Q: What does LAK on r2SCAN geometries give for an O atom (bonded to 1 Ga and 2 Zn; to 1 Ga and 3 Zn without the defect; 3.20 Å from the defect) at an O vacancy holding two H (charge 0; as two H on metals; the missing O was bonded to 2 Ga and 1 Zn; nearest metals Zn at 1.7 Å, Ga at 2.0 Å, Ga at 2.7 Å, Zn at 2.8 Å and Zn at 3.5 Å) in amorphous InGaZnO4 with a low mass density of 5.24 g cm⁻³ (remark: such values missed their lab check; a learned potential made the glass; includes a lasting rearrangement of the glass)?
A: The quadrupole coupling C_Q of ¹⁷O is 4.02 MHz.

Task: estimate the LAK on r2SCAN geometries result for an O atom (bonded to 2 Ga at 1.80 to 1.82 Å) in a-In–Ga–Zn–O with cation ratio In:Ga:Zn = 1:3:2 (non-defective cell, melt-quench realization 7) (remark: such values missed their lab check; a learned potential made the glass).
Answer: quadrupole coupling C_Q of ¹⁷O 5.61 MHz